Simulation summary

Crystal, System, Theory, Remark, Result
amorphous InGaZnO4, "Ga atom (bonded to 4 O; 3.11 Å from the defect) at an O vacancy (charge +2; the missing O was bonded to 2 In and 1 Zn; nearest metals Zn at 2.1 Å, In at 2.2 Å, In at 2.4 Å, Ga at 3.1 Å and Ga at 3.4 Å)", DFT-r2SCAN, such values missed their lab check; a learned potential made the glass, quadrupole coupling C_Q of ⁷¹Ga -12.8 MHz; field-gradient asymmetry η 0.30
amorphous indium gallium zinc oxide with an atomic ratio of In:Ga:Zn = 1:3:2, "Ga atom (bonded to 4 O; to 5 O without the defect; 3.79 Å from the defect) at an O vacancy holding one H (charge +1; as H on metal; the missing O was bonded to 2 Ga and 1 Zn; nearest metals Ga at 2.0 Å, Ga at 2.0 Å, Zn at 2.9 Å, Ga at 3.2 Å and Ga at 3.3 Å)", DFT-r2SCAN, such values missed their lab check; a learned potential made the glass, quadrupole coupling C_Q of ⁷¹Ga 24.7 MHz; field-gradient asymmetry η 0.42
amorphous In-Ga-Zn oxide (In:Ga:Zn = 10:1:1), "Ga atom (bonded to 4 O; 3.28 Å from the defect) at an O vacancy holding two H (charge +2; as one H on metal and a hydroxyl; the missing O was bonded to 3 In; nearest metals In at 1.8 Å, In at 2.3 Å, In at 2.3 Å, In at 3.2 Å and In at 3.6 Å)", DFT-r2SCAN, such values missed their lab check; a learned potential made the glass, quadrupole coupling C_Q of ⁷¹Ga -9.5 MHz; field-gradient asymmetry η 0.63
amorphous In-Ga oxide (In:Ga = 2:1), "Ga atom (bonded to 5 O; to 6 O without the defect; 2.13 Å from the defect) at an O vacancy (charge +2; the missing O was bonded to 1 In and 2 Ga; nearest metals Ga at 2.1 Å, In at 2.4 Å, Ga at 2.6 Å, In at 3.3 Å and In at 3.3 Å)", LAK on r2SCAN geometries, such values missed their lab check; a learned potential made the glass, quadrupole coupling C_Q of ⁷¹Ga -17.1 MHz